RuReO4 (space group #30), (010) face
functional: DFT (r2SCAN)
work function Φ: 5.83 eV

LiTlGe7 (space group #215), (100) face
functional: DFT (r2SCAN)
work function Φ: 4.60 eV

CsCl-type MnZn, (110) face
functional: DFT (r2SCAN)
work function Φ: 4.57 eV

CsMnAs (space group #129), (001) face
functional: r2SCAN+rVV10
work function Φ: 1.56 eV